| Crystal | Case | Functional | Remark | Result |
|---|---|---|---|---|
| gaseous SbH2Me | name: dihydrido(methyl)antimony | PBE0-D3(BJ)//ωB97X-D3(BJ) | not checked against measurements | vertical ionisation energy (VIE) 9.17 eV; adiabatic ionization potential 8.65 eV |
| gaseous Ir(PF3)4 | name: tetrakis(trifluorophosphine)iridium | B2GP-PLYP-D3(BJ)//ωB97X-D3(BJ) | not checked against measurements | vertical ionisation energy (VIE) 8.18 eV; adiabatic ionization potential 6.99 eV; electron affinity at the fixed neutral geometry 3.03 eV; adiabatic electron affinity EA_ad 4.09 eV; vertical photodetachment energy of the anion 5.10 eV |
| gaseous Zn(CF3)2 | name: bis(trifluoromethyl)zinc | ωB97M-V//ωB97X-D3(BJ) | - | vertical ionisation energy (VIE) 11.27 eV |
| gaseous SnH2(OMe) | name: dihydrido(methoxo)tin | ωB97M-V//ωB97X-D3(BJ) | not checked against measurements | vertical ionisation energy (VIE) 8.23 eV; adiabatic ionization potential 7.30 eV; electron affinity at the fixed neutral geometry 1.47 eV; adiabatic electron affinity EA_ad 2.19 eV; vertical photodetachment energy of the anion 2.75 eV |
| gaseous MoCl2(PMe3) | name: dichloro(trimethylphosphine)molybdenum | B2GP-PLYP-D3(BJ)//ωB97X-D3(BJ) | not checked against measurements | vertical ionisation energy (VIE) 7.26 eV; adiabatic ionization potential 6.76 eV; electron affinity at the fixed neutral geometry 0.65 eV |
| gaseous GeH3(NCO) | name: (isocyanato)germane | CCSD(T)//ωB97X-D3(BJ) | not checked against measurements | vertical ionisation energy (VIE) 10.84 eV; adiabatic ionization potential 10.48 eV; adiabatic electron affinity EA_ad -0.05 eV; vertical photodetachment energy of the anion 2.16 eV |
| gaseous MoCl(NCMe)2 | name: bis(acetonitrile)chloromolybdenum | PBE0-D3(BJ)//ωB97X-D3(BJ) | not checked against measurements | vertical ionisation energy (VIE) 6.23 eV; adiabatic ionization potential 5.06 eV; AEA with rearrangement upon electron attachment 2.31 eV; E(neutral) − E(anion) at the rearranged anion geometry 2.09 eV |
| gaseous MoCp2H | name: bis(cyclopentadienyl)hydridomolybdenum | B2GP-PLYP-D3(BJ)//ωB97X-D3(BJ) | not checked against measurements | vertical ionisation energy (VIE) 6.22 eV; adiabatic ionization potential 6.08 eV; electron affinity at the fixed neutral geometry 0.64 eV; adiabatic electron affinity EA_ad 0.81 eV; vertical photodetachment energy of the anion 0.84 eV |
| gaseous CF3CHFCHF2 | name: 1,1,1,2,3,3-hexafluoropropane | CCSD(T)//ωB97X-D3(BJ) | - | vertical ionisation energy (VIE) 13.28 eV; adiabatic ionization potential 12.00 eV |
| gaseous TiCp(NH2) | name: amido(cyclopentadienyl)titanium | ωB97M-V//ωB97X-D3(BJ) | not checked against measurements | vertical ionisation energy (VIE) 6.09 eV; adiabatic ionization potential 6.00 eV |
| gaseous BH2Br | name: bromoborane | r2SCAN-D4//ωB97X-D3(BJ) | this method's mean absolute error is over its lab check's limit | vertical ionisation energy (VIE) 10.65 eV |
| gaseous ZnCl(NEt2) | name: chloro(diethylamido)zinc | ωB97M-V//ωB97X-D3(BJ) | not checked against measurements | vertical ionisation energy (VIE) 7.89 eV; adiabatic ionization potential 7.68 eV; adiabatic electron affinity EA_ad 0.41 eV; vertical photodetachment energy of the anion 1.74 eV |
| gaseous MoO2MeCl | name: chloro(methyl)dioxomolybdenum | CCSD(T)//ωB97X-D3(BJ) | not checked against measurements | vertical ionisation energy (VIE) 11.37 eV; IP_ad (cation rearranges during geometry optimization) 9.52 eV; electron affinity at the fixed neutral geometry 1.39 eV; adiabatic electron affinity EA_ad 2.11 eV; vertical photodetachment energy of the anion 2.46 eV |
| gaseous ZnH(NH2) | name: amidohydridozinc | r2SCAN-D4//ωB97X-D3(BJ) | not checked against measurements | vertical ionisation energy (VIE) 9.10 eV; adiabatic ionization potential 8.86 eV |
| gaseous TiEt | name: ethyltitanium | ωB97M-V//ωB97X-D3(BJ) | not checked against measurements | vertical ionisation energy (VIE) 6.18 eV; IP_ad (cation rearranges during geometry optimization) 5.86 eV; electron affinity at the fixed neutral geometry 0.71 eV; adiabatic electron affinity EA_ad 0.76 eV; vertical photodetachment energy of the anion 0.76 eV |
| gaseous SiHBrI2 | name: bromodiiodosilane | r2SCAN-D4//ωB97X-D3(BJ) | this method's mean absolute error is over its lab check's limit | vertical ionisation energy (VIE) 9.22 eV |